Within r2SCAN+rVV10, orthorhombic Ni3CaO6 (No. 63) is found to have a computed min. direct gap of 0.51 eV.
Within G₀W₀@HSE06, monoclinic ZnBa2H6 (No. 5) (start: HSE06) is found to have a smallest direct quasiparticle gap from G0W0 on top of HSE06 of 5.52 eV and an excess of the smallest direct quasiparticle bandgap over the fundamental one in one-shot GW from HSE06 of 0.84 eV.
Ti3N (Imma) was studied in r²SCAN, where its computed energy gap equals 0.00 eV.
Within HSE, orthorhombic Zn2MnAs2 (No. 59) is found to have a magnetization M of 0.00 μ_B/atom.
tetragonal BiScGd (No. 139) was studied in r²SCAN, where its magnetization M equals 2.98 μ_B/atom.
Cs2C2O4(CO3) (P21) was studied in r²SCAN, where its V/N equals 18.9 A^3/atom.
matlockite (lead chlorofluoride) (No. 129) was studied in AFQMC on cohesion (with the RPA's size correction), where its auxiliary-field QMC cohesive energy E_coh equals 3.83 eV atom⁻¹ and its relative correlation contribution to the cohesive energy equals 40 %.
Within r2SCAN+rVV10, orthorhombic PbBiO2I (lead bismuth oxyiodide) (No. 62) is found to have a V/N of 22.3 A^3/atom.